DFT results

When wurtzite Al0.83Sc0.17N with Ga on 33.3% of the cation sites (stress-free, one quasi-random Al24Ga16Sc8N48 cell) is calculated with r2SCAN+rVV10, the ECN of Al is 4.0, the mean bond length around Al is 1.898 angstrom, the ECN of Ga is 4.0, the mean bond length around Ga is 1.953 angstrom, the ECN of Sc is 4.0 and the mean bond length around Sc is 2.067 angstrom.